{"formula": "Ca2ScCrO6", "sg": "P21/c", "xc": "r2SCAN+U", "electron effective mass [electron masses]": 1.10}
{"formula": "tetragonal Mn2NiZnN", "sg": "P4/mmm, tetragonal", "xc": "r²SCAN", "quadrupole coupling size (Ni) [MHz]": 1.45, "highest NQR line (Ni) [MHz]": 0.775, "field gradient Vzz (Zn) [×10²¹ V/m²]": -2.35, "field gradient's asymmetry (Zn)": 0.00, "quadrupole coupling size (Zn) [MHz]": 6.93, "highest NQR line (Zn) [MHz]": 2.08}
{"formula": "orthorhombic C12H12N2O2S2Zn", "sg": "Fdd2, orthorhombic", "xc": "r2SCAN+rVV10 shifted to the HSE06 gap", "refractive index at long wavelengths": 1.93, "electronic permittivity": 3.73, "refractive index at 589 nm": 2.04, "birefringence at long wavelengths": 0.344, "birefringence at 589 nm": 0.425, "Abbe number": 8.8}
{"formula": "monoclinic C16H14OS", "sg": "Pc, monoclinic", "xc": "r2SCAN+rVV10", "electrons per atom (filled shells, S 3p)": 3.8, "band centre from the valence band top (filled shells, S 3p) [eV]": -3.39}
{"formula": "Zr3Cu2Au", "sg": "P4mm", "xc": "r²SCAN", "magnetic moment [μB per atom]": 0.00}
{"formula": "monoclinic CsK2YbCr2O8", "sg": "Cm, monoclinic", "xc": "r2SCAN+U", "electrons per atom (filled shells, Cs 5p)": 5.9, "band centre from the Fermi level (filled shells, Cs 5p) [eV]": -8.26, "electrons per atom (filled shells, K 3p)": 6.0, "band centre from the Fermi level (filled shells, K 3p) [eV]": -13.85, "electrons per atom (filled shells, Yb 5d)": 1.1, "band centre from the Fermi level (filled shells, Yb 5d) [eV]": -4.77}
{"formula": "RbYO2", "sg": "R-3m", "xc": "r²SCAN", "shear modulus [GPa]": 52.0, "Young's modulus [GPa]": 130, "Poisson ratio": 0.25, "density [g/cm³]": 5.02, "hydrostatic bulk modulus [GPa]": 86.9, "universal anisotropy index": 0.75}
{"formula": "La3ZnAlS7", "sg": "P63", "xc": "r2SCAN + spin-orbit coupling", "valence spin splitting [meV]": 28, "valence spin splitting coefficient α [eV Å]": 0.33, "conduction spin splitting [meV]": 0.00}
{"formula": "monoclinic Mn16GeC4", "sg": "C2/m, monoclinic", "xc": "r²SCAN", "states at the Fermi level [per eV per atom]": 0.40}
{"formula": "monoclinic CoMnAsO6", "sg": "C2/c, monoclinic", "xc": "r2SCAN+U", "formation energy [eV per atom]": -1.45}
{"formula": "monoclinic WSb2O6", "sg": "P21, monoclinic", "xc": "r²SCAN", "gap slope with pressure [meV/GPa]": -86.8, "calculated gap slope with log volume [eV]": 4.69, "calculated least direct gap slope with log volume [eV]": 4.66, "hydrostatic bulk modulus [GPa]": 54.0}
{"formula": "tetragonal RhTaO4", "sg": "I41md, tetragonal", "xc": "r²SCAN", "distance to the next valence band [eV]": 0.45}
{"formula": "tetragonal Sr2Au4GeSi3", "sg": "P-4m2, tetragonal", "xc": "r²SCAN", "calculated band gap with spin-orbit coupling [eV]": 0.00}
{"formula": "tetragonal PdPt2Cu", "sg": "P4/mmm, tetragonal", "xc": "r²SCAN", "permittivity at 633 nm (ε1)": -17, "permittivity at 633 nm (ε2)": 20}
{"formula": "rhombohedral Pb2TeSe", "sg": "R-3m, rhombohedral", "xc": "r2SCAN+rVV10", "field gradient Vzz (Pb) [×10²¹ V/m²]": -0.176, "field gradient's asymmetry (Pb)": 0.00, "field gradient Vzz (Te) [×10²¹ V/m²]": 4.47, "field gradient's asymmetry (Te)": 0.00, "field gradient Vzz (Se) [×10²¹ V/m²]": -3.23, "field gradient's asymmetry (Se)": 0.00}
{"formula": "orthorhombic TmPdZn", "sg": "Pnma, orthorhombic", "xc": "r²SCAN", "interband ε2 (3 eV)": 9.9, "interband ε2 (5 eV)": 5.5}